- La$_3$CuGeS$_7$ [P6$_3$]: r2SCAN shifted to the HSE06 gap refractive index at long wavelengths 2.53, electronic permittivity 6.38, refractive index at 589 nm 2.68, birefringence at long wavelengths 0.073, birefringence at 589 nm 0.094, Abbe number 12
- GdYO$_2$Te [I4mm]: r2SCAN shifted to the HSE06 gap refractive index at long wavelengths 2.53, electronic permittivity 6.40, refractive index at 589 nm 2.73, birefringence at long wavelengths 0.233, birefringence at 589 nm 0.354, onset of direct absorption at 1 per μm 2.84 eV
- ordered BCl$_2$I [Pm]: r2SCAN+rVV10 shifted to the HSE06 gap refractive index at long wavelengths 1.76, electronic permittivity 3.11, refractive index at 589 nm 1.80, birefringence at long wavelengths 0.284, birefringence at 589 nm 0.323, Abbe number 26
- Pb$_2$ZrF$_8$ [Pnma]: r2SCAN shifted to the HSE06 gap+SOC refractive index at long wavelengths 1.78, electronic permittivity 3.17, refractive index at 589 nm 1.81, birefringence at long wavelengths 0.019, birefringence at 589 nm 0.021, Abbe number 42
- Na$_2$Co(HPO$_3$)$_2$ [P2$_1$2$_1$2$_1$]: r2SCAN+U shifted to the HSE06 gap refractive index at long wavelengths 1.61, electronic permittivity 2.60, refractive index at 589 nm 1.63, birefringence at long wavelengths 0.009, birefringence at 589 nm 0.009, Abbe number 59
- C$_{17}$H$_{12}$BrClN$_2$O [P$\bar{1}$]: r2SCAN+rVV10 shifted to the HSE06 gap refractive index at long wavelengths 1.85, electronic permittivity 3.41, refractive index at 589 nm 1.91, birefringence at long wavelengths 0.372, birefringence at 589 nm 0.436, Abbe number 17
- Sr$_2$FeO$_3$Cl [P4/nmm]: r2SCAN+U shifted to the HSE06 gap refractive index at long wavelengths 1.94, electronic permittivity 3.76, refractive index at 589 nm 1.99, birefringence at long wavelengths 0.038, birefringence at 589 nm 0.053, Abbe number 24
- Fe$_2$InBr$_8$ [Cm]: r2SCAN+U+rVV10 shifted to the HSE06 gap refractive index at long wavelengths 2.07, electronic permittivity 4.29, refractive index at 589 nm 2.09, birefringence at long wavelengths 0.186, birefringence at 589 nm 0.293, onset of direct absorption at 1 per μm 1.65 eV
- C13H14Cl2N2Zn [P21/m]: r2SCAN+rVV10 shifted to the HSE06 gap refractive index at long wavelengths 1.74, electronic permittivity 3.03, refractive index at 589 nm 1.78, birefringence at long wavelengths 0.169, birefringence at 589 nm 0.185, Abbe number 29
- Rb$_2$CuAuO$_4$ [Amm2]: r2SCAN shifted to the HSE06 gap refractive index at long wavelengths 1.86, electronic permittivity 3.45, refractive index at 589 nm 1.93, birefringence at long wavelengths 0.505, birefringence at 589 nm 0.593, onset of direct absorption at 1 per μm 3.08 eV
- MnSn2(BO3)2 [C2/m]: r2SCAN+U+rVV10 shifted to the HSE06 gap refractive index at long wavelengths 2.11, electronic permittivity 4.46, refractive index at 589 nm 2.24, birefringence at long wavelengths 0.190, birefringence at 589 nm 0.321, onset of direct absorption at 1 per μm 2.75 eV
- AgSc(SeO$_4$)$_2$ [R$\bar{3}$]: r2SCAN shifted to the HSE06 gap refractive index at long wavelengths 1.82, electronic permittivity 3.33, refractive index at 589 nm 1.85, birefringence at long wavelengths 0.014, birefringence at 589 nm 0.014, Abbe number 44
- K$_2$MoI$_2$Cl$_4$ [C2/m]: r2SCAN+U+rVV10 shifted to the HSE06 gap refractive index at long wavelengths 2.01, electronic permittivity 4.05, refractive index at 589 nm 2.12, birefringence at long wavelengths 0.104, birefringence at 589 nm 0.128, onset of direct absorption at 1 per μm 1.66 eV
- RbNpO$_2$(CO$_3$) [Pmn2$_1$]: r2SCAN shifted to the HSE06 gap refractive index at long wavelengths 1.62, electronic permittivity 2.62, refractive index at 589 nm 1.63, birefringence at long wavelengths 0.133, birefringence at 589 nm 0.137, Abbe number 60
- Cs$_6$O(AsO$_4$)Br [F$\bar{4}$3m]: r2SCAN+rVV10 shifted to the HSE06 gap refractive index at long wavelengths 1.72, electronic permittivity 2.96, refractive index at 589 nm 1.76, Abbe number 22, onset of direct absorption at 1 per μm 3.38 eV, theoretical onset above band gap 0.24 eV
- CsWOBr4 [C2]: r2SCAN+U+rVV10 shifted to the HSE06 gap refractive index at long wavelengths 2.12, electronic permittivity 4.48, refractive index at 589 nm 2.30, birefringence at long wavelengths 0.132, birefringence at 589 nm 0.207, onset of direct absorption at 1 per μm 2.41 eV